First-principles data

[r2SCAN+rVV10] amorphous Al52Ca25P23 oxide (remark: a learned potential made the glass): density ρ = 2.902 g/cm³, modulus of elasticity = 90.1 GPa, mean coordination of the cations = 4.84, bond length (mean) = 1.945 angstrom, per-atom formation energy = -3.10 eV/atom
[r2SCAN meta-GGA] (ZrO2)0.81(HfO2)0.12(MgO)0.07 glass (remark: a learned potential made the glass): εs = 22.3
[r2SCAN with HSE06's shift] (SiO2)0.75(BaO)0.25 glass (remark: a learned potential made the glass): calculated Tauc gap = 6.31 eV, refractive index n at λ = 633 nm = 1.583
[r2SCAN+rVV10] As24Sb38Se33S5 glass (at.%) (remark: a learned potential made the glass): density ρ = 5.197 g/cm³, modulus of elasticity = 22.6 GPa, ⟨CN⟩ = 2.74, bond length (mean) = 2.630 angstrom, per-atom formation energy = -0.0607 eV/atom
[r2SCAN+D3] amorphous As25Ge14Se48.2Te12.8 (remark: a learned potential made the glass): ΔE_form = -0.0628 eV/atom
[r2SCAN with HSE06's shift] (Al2O3)0.852(SrO)0.148 glass (remark: a learned potential made the glass): calculated Tauc gap = 5.38 eV, refractive index n at λ = 633 nm = 1.676
[r2SCAN+rVV10] Ge28Si8Sb12Te52 glass (at.%) (remark: a learned potential made the glass): density ρ = 5.319 g/cm³, modulus of elasticity = 23.8 GPa, ⟨CN⟩ = 2.87, bond length (mean) = 2.700 angstrom, per-atom formation energy = 0.0536 eV/atom
[r2SCAN+rVV10] Ge40As22Te38 glass (at.%) (remark: a learned potential made the glass): density ρ = 5.311 g/cm³, modulus of elasticity = 30.2 GPa, ⟨CN⟩ = 3.03, bond length (mean) = 2.600 angstrom, per-atom formation energy = 0.0771 eV/atom
[r2SCAN meta-GGA] SnO2–GeO2 glass (71 mol% SnO2, 29 mol% GeO2) (remark: a learned potential made the glass): εs = 13.3
[r2SCAN meta-GGA] (In2O3)0.25(SnO2)0.5(WO3)0.25 glass (remark: a learned potential made the glass): εs = 15.0
[r2SCAN meta-GGA] Hf0.57Al0.26La0.17O1.11N0.45 glass (remark: a learned potential made the glass): εs = 19.7
[r2SCAN with HSE06's shift] (SnO2)0.522(In2O3)0.242(MgO)0.236 glass (remark: a learned potential made the glass): refractive index n at λ = 633 nm = 2.038
[r2SCAN+rVV10] amorphous Si83Mg17 oxynitride with 50% N (remark: a learned potential made the glass): density ρ = 2.708 g/cm³, modulus of elasticity = 140 GPa, mean coordination of the cations = 4.07, bond length (mean) = 1.767 angstrom, per-atom formation energy = -1.93 eV/atom
[r2SCAN meta-GGA] amorphous Al50La40Si10 oxide (remark: a learned potential made the glass): ΔE_form = -3.372 eV/atom
[r2SCAN+rVV10] Al0.39Si0.31Hf0.21Zr0.09O0.83N0.65 glass (remark: a learned potential made the glass): density ρ = 4.907 g/cm³, modulus of elasticity = 164 GPa, mean coordination of the cations = 4.74, bond length (mean) = 1.922 angstrom, per-atom formation energy = -2.38 eV/atom
[r2SCAN+rVV10] Sb60Te40 glass (remark: a learned potential made the glass): density ρ = 6.004 g/cm³, modulus of elasticity = 24.0 GPa, per-atom formation energy = 0.0497 eV/atom